- non-crystalline InGaZnO4 formed by cooling at 270 kelvin per picosecond, Ga atom (with a share of the trapped electrons; neighbours O at 1.89, 1.90 and 1.91 Å; nearest metal Ga at 2.37 Å; 2.28 Å from the defect) at interstitial H (charge -1; as a hydroxyl; nearest metals Ga at 2.3 Å, Ga at 2.6 Å, In at 2.9 Å, Ga at 2.9 Å and Zn at 3.0 Å): HSE06 ΔSCF on r2SCAN geometries (remark: not checked against measurements; a learned potential made the glass; metals trap two of the electrons, and in HSE06 such forms are almost never as stable as charge +1; includes a lasting rearrangement of the glass; without the cell's charged background, about 0.2 eV higher per unit of positive charge) core-level Ga 2p binding-energy shift (relative to its element's mean in the defect-free film) -0.01 eV
- amorphous Ga-Zn oxide (Ga:Zn = 2:1), Zn atom (bonded to 4 O; 2.67 Å from the defect) at interstitial H (charge -1; as H on metal; nearest metals Ga at 1.6 Å, Ga at 1.9 Å, Ga at 2.6 Å, Zn at 2.7 Å and Zn at 3.2 Å): HSE06 on r2SCAN geometries (remark: such values missed their lab check; a learned potential made the glass; usually not the lowest form at this charge) quadrupole coupling C_Q of ⁶⁷Zn 15.7 MHz
- amorphous 4:2:3 indium-gallium-zinc oxide, O atom (bonded to 2 In and 1 Ga at 1.81 to 2.25 Å), defect-free, quenched sample 4: HSE06 on r2SCAN geometries (remark: such values missed their lab check; a learned potential made the glass) quadrupole coupling C_Q of ¹⁷O 4.04 MHz
- Ge-substituted rutile TiO2 (3 Ge_Ti per 8-f.u. cell), one quasi-random cell, stress-free, space group C2/m, the ideal rutile cell's axes a ≤ b: r2SCAN+rVV10 (remark: not checked against measurements) lattice constant a 4.518 Å, lattice constant b 4.518 Å, lattice constant c 2.932 Å, volume per formula unit 29.92 Å³, largest deviation of a cell angle from 90° 0.2 degrees